First-principles data

Within anisotropic Eliashberg theory in r²SCAN, Sr2Mg16In (No. 8) (spin-orbit: if heavy) is found to have a Tc (anisotropic Eliashberg, r2SCAN, any SOC correction included) of 0.0 K. Within HSE06+D3, Al2CS (No. 164) (temperature: 300) is found to have a largest principal value of the lattice thermal conductivity tensor at room temperature (HSE06, phonon BTE) of 117.07 W/(m K), a Tr(κL)/3 of the isotope-pure crystal at room temperature from the phonon Boltzmann equation with HSE06 of 81.38 W/(m K), a HSE06-BTE ratio of four-phonon to total scattering for heat-conducting modes at room temperature of 3.6 %, a Λ50 at room temperature (phonon BTE, HSE06) of 327.2 nm, a HSE06 lattice thermal conductivity in the a direction at room temperature from the phonon BTE of 117.07 W/(m K) and a κL along b at room temperature (BTE, HSE06) of 117.07 W/(m K). Within r²SCAN+rVV10, Nd2InGa2 (P4/mbm) is found to have a bulk elastic modulus of 70 GPa. CoP2O6 (cobalt(II) metaphosphate) (No. 15) was studied in HSE06, where its computed bandgap equals 4.9 eV.